With r2SCAN, we obtain for Zr$_{3}$AlN(0 1 1) (Cmcm) an electron work function of 3.63 eV.
With r2SCAN, we obtain for the (110) surface of K3Pt4In4 (I-43m) (remark: perhaps lowered by a distortion) an E$_{surf}$ of 0.64 J/m^2.
Experimentally, Pt2Si (I4/mmm) has a work function of 5.6 eV. With RPBE, we obtain for Pt$_{2}$Si(0 0 1) (I4/mmm) an electron work function of 4.92 eV.
Calculations on Sr$_{3}$Ca$_{4}$PbCo$_{4}$(PO$_{4}$)$_{8}$ (P1) with r2SCAN+U yield a cell volume per atom of 12.7 Å^3/atom.
In the lab, Mo2B (I4/mcm) shows a band gap of 0 eV (a metal, no gap). Calculations on tetragonal Mo2B (I4/mcm) with r2SCAN yield a computed band gap of 0.00 eV.
With r2SCAN, we obtain for CaHfO$_{3}$(01$\bar{1}$5) (R3c) an E$_{surf}$ of 1.65 J/m^2.
Calculations on LaAuTl$_{2}$ (Cmcm) with r2SCAN+rVV10 yield a ρ of 12.12 g/cm^3, an energy above the lowest-energy combination of other phases of 56 meV/atom, an atomization energy per atom of 3.68 eV/atom and a N(E$_{F}$) of 0.44 per eV per atom.
With r2SCAN, we obtain for neutral V$_\text{S}$ in KAg$_{2}$SbS$_{4}$ (I$\bar{4}$2m) (S-rich) an E$_{form}$ of 0.48 eV.
Calculations on AgCu$_{2}$SbSe$_{4}$ (I$\bar{4}$2m) with r2SCAN+rVV10 yield a formation energy of -0.18 eV/atom.
With r2SCAN, we obtain for ThPSe (P4/nmm) a magnetic moment of 0.00 Bohr magnetons per atom.
Calculations on ErRhP(1 1 2) (I4$_{1}$md) (slab: large) with r2SCAN yield a ΔE$_{ads}$(CO) at the r²SCAN level of -1.967 eV.
With r2SCAN, we obtain for Ti3Tc2Al (P-3m1) a cell volume per atom of 15.1 Å^3/atom.
Calculations on a neutral W vacancy in Sr2NiWO6 (I4/m) with r2SCAN+U yield a change in total supercell magnetisation on introducing a vacancy of 0.00 μB.
Calculations on YGa$_{2}$(11$\bar{2}$2) (P6/mmm) with r2SCAN+rVV10 yield an electron work function of 4.08 eV.
Calculations on NaBS$_{2}$ (R$\bar{3}$c) with r2SCAN+rVV10 yield a ρ of 2.04 g/cm^3, an energy above the lowest-energy combination of other phases of 5 meV/atom and an atomization energy per atom of 4.30 eV/atom.
With r2SCAN+rVV10, we obtain for the (10-11) surface of NiB4 (R-3m) (no spin) an electron work function of 5.80 eV.
Calculations on Ge$_{2}$Se$_{3}$ (P2$_{1}$/c) with r2SCAN+rVV10 yield a bulk modulus B of 18 GPa.
Calculations on Sr2Si3 (P21/m) with r2SCAN yield a surface energy of the most stable facet and termination of 0.47 J/m^2 and an electron work function for the energetically most favorable surface orientation and termination of 1.64 eV.
Calculations on hexagonal SrNiO3 (P63/mmc) (start: r²SCAN) with GW (G0W0@r2SCAN) yield a computed band gap of 2.81 eV.
With r2SCAN, we obtain for Lu$_{5}$Pb$_{3}$(10$\bar{1}$0) (P6$_{3}$/mcm) an electron work function of 4.29 eV.
Calculations on Li$_{2}$Pd$_{2}$H (P4/mmm) with r2SCAN+rVV10 yield a ρ of 6.67 g/cm^3, an energy above the lowest-energy combination of other phases of 34 meV/atom, an atomization energy per atom of 3.26 eV/atom and a N(E$_{F}$) of 0.27 per eV per atom.
With HSE06, we obtain for ordered Hg$_{0.25}$Cd$_{0.75}$S (P$\bar{4}$3m) a hole Fermi surface complexity factor (HSE06) of 2.6, a HSE06 hole effective mass along the lightest direction of 0.90 mₑ, a m$_{h}$* in the heaviest direction (HSE06) of 0.90 mₑ, a smallest HSE06-calculated vertical energy distance from the hole band to the next band near the VB edge of 0.00 eV, an assured p-type complexity factor at the HSE06 level of 2.6 and an assured DOS mass m$_{d}$* for holes from HSE06 of 1.71 mₑ.
With r2SCAN, we obtain for La$_{4}$Hf$_{3}$O$_{12}$ (R$\bar{3}$) a ρ of 8.20 g/cm^3, an energy above the lowest-energy combination of other phases of 37 meV/atom and an atomization energy per atom of 7.42 eV/atom.
With the study of a defect (r2SCAN+rVV10, against HSE06's band edges), we obtain for Sb$_\text{Te}$ in GeAs$_{4}$Te$_{7}$ (P$\bar{3}$m1) a defect formation enthalpy at mid-gap E$_{F}$ under the growth conditions most favourable to the defect of 0.43 eV.
With r2SCAN, we obtain for Sr$_{3}$Al$_{2}$O$_{6}$ (R3c) a cell volume per atom of 15.3 Å^3/atom.
With r2SCAN+rVV10, we obtain for Sc$_{8}$C$_{3}$N(01$\bar{1}$2) (R$\bar{3}$m) an E$_{surf}$ of 1.39 J/m^2.
Calculations on Fe$_{6}$AlSn (P4/mmm) with r2SCAN yield a magnetic moment of 1.90 Bohr magnetons per atom.
With r2SCAN, we obtain for Cu$_{8}$Zn$_{7}$Mo$_{12}$O$_{48}$ (P1) a bulk modulus B of 72 GPa.
Calculations on ordered HgTe$_{0.2}$Se$_{0.8}$ (I$\bar{4}$m2) with r2SCAN yield a shear elastic modulus of 13 GPa and a modulus of elasticity in tension of 36 GPa.
Calculations on Ni$_{5}$B$_{2}$ (C2/c) with r2SCAN yield a cell volume per atom of 9.1 Å^3/atom.
Calculations on Mg4Hg11VS16 (Fmm2) with r2SCAN+rVV10 (remark: the magnetic order is undecided) yield a maximum magnetic moment on an individual atom of 2.16 μB, a spontaneous magnetization of 0.00 T and an energetic preference for ferromagnetism over the lowest-lying alternative ordering of -1 meV per magnetic atom.
Calculations on rock salt LuBi (Fm$\bar{3}$m) with r2SCAN yield a ρ of 10.69 g/cm^3, an energy above the lowest-energy combination of other phases of -310 meV/atom, an atomization energy per atom of 4.22 eV/atom and a N(E$_{F}$) of 0.11 per eV per atom.